Crystal, Space group, System, Functional, Remark, Result
ferroelectric orthorhombic hafnia, -, "complex of a Ti dopant on a Hf site and an Y dopant on a Hf site, charge 0, spin 1/2, about C1 symmetry, nucleus: Hf with 7 O at 2.04 to 2.22 Å, 3.19 Å from the atom with the most spin", DD-PBE0 on HSE06 geometries, "a lower, rearranged state exists; the electron may be partly the host's own", spin density integrated over the atom's Voronoi cell -0.004 electrons
β-silicon carbide, -, "Pt dopant on a Si site, 3C polytype, charge +1, spin 1/2, about C1 symmetry, nucleus: Pt with 4 C at 2.01 to 2.03 Å, part of the defect and with the most spin", r²SCAN on HSE06 geometries, -, spin density integrated over the atom's Voronoi cell 0.270 electrons
diamond cubic silicon, "Fd3̄m, #227", "complex of an Au substitutional and a Bi substitutional, charge +1, spin 3/2, about C3v symmetry, nucleus: Si with 4 Si at 2.34 to 2.36 Å, 3.91 Å from the atom with the most spin, mean of 6 alike", HSE06 hybrid DFT, the ground state is unsure, spin density integrated over the atom's Voronoi cell 0.037 electrons; local s-channel spin population (PAW-sphere projection) 0.001 electrons; PAW-sphere p spin population of the atom 0.011 electrons; d contribution to the site's PAW-sphere spin magnetisation 0.004 electrons
zinc-blende GaAs, F-43m, "Pd on Ga's site, charge -1, spin 1, about C3v symmetry, nucleus: Ga with 4 As at 2.41 to 2.47 Å, 3.95 Å from the atom with the most spin, mean of 3 alike", DD-PBE0 on HSE06 geometries, the ground state is unsure; sensitive to the k-mesh, spin density integrated over the atom's Voronoi cell 0.013 electrons
w-aluminum nitride, -, "complex of a Sc dopant on an Al site and a N-site vacancy, charge +2, spin 1/2, about Cs symmetry, nucleus: Sc with 3 N at 2.01 to 2.06 Å, part of the defect and with the most spin", PBEsol on HSE06 geometries, -, spin density integrated over the atom's Voronoi cell 0.236 electrons
monoclinic ZrO2, P21/c, "Ir on Zr's site, charge +2, spin 3/2, about C1 symmetry, nucleus: Ir with 6 O at 1.87 to 2.01 Å, part of the defect and with the most spin", r²SCAN on HSE06 geometries, -, spin density integrated over the atom's Voronoi cell 1.534 electrons
ordered Hf₀.₅Zr₀.₅O₂, "Pc, #7", "complex of a La dopant on a Zr site and an Y dopant on a Hf site, polar orthorhombic phase, Hf and Zr in alternate (001) planes, charge -1, spin 1/2, about C1 symmetry, nucleus: Zr with 7 O at 2.03 to 2.31 Å, 2.13 Å from the atom with the most spin", HSE06 hybrid DFT, this charge is never the stable one, spin density integrated over the atom's Voronoi cell -0.013 electrons; local s-channel spin population (PAW-sphere projection) -0.003 electrons; d contribution to the site's PAW-sphere spin magnetisation -0.010 electrons
zinc-blende Si₀.₅Ge₀.₅, -, "Au dopant on a Si site, an ordered alloy, charge +1, spin 1, about C1 symmetry, nucleus: Si with 4 Ge at 2.38 to 2.41 Å, 3.96 Å from the atom with the most spin, mean of 2 alike", HSE06 hybrid DFT, the ground state is unsure, spin density integrated over the atom's Voronoi cell 0.039 electrons; local s-channel spin population (PAW-sphere projection) 0.001 electrons; PAW-sphere p spin population of the atom 0.012 electrons; d contribution to the site's PAW-sphere spin magnetisation 0.003 electrons
α-aluminum oxide, "R3̄c, #167", "complex of a Zn dopant on an Al site and a Zn dopant on an Al site, charge 0, spin 1, about Ci symmetry, nucleus: Zn with 6 O at 1.91 to 2.16 Å, part of the defect, 1.98 Å from the atom with the most spin, mean of 2 alike", PBEsol on HSE06 geometries, "HSE06, which gave the structure, may spread the hole too far", spin density integrated over the atom's Voronoi cell 0.122 electrons
rutile SnO2, P42/mnm, "S on O's site, charge +1, spin 1/2, about C2v symmetry, nucleus: Sn with 6 O at 2.04 to 2.08 Å, 4.85 Å from the atom with the most spin, mean of 4 alike", HSE06 hybrid DFT, this charge is never the stable one, spin density integrated over the atom's Voronoi cell 0.000 electrons; d contribution to the site's PAW-sphere spin magnetisation 0.001 electrons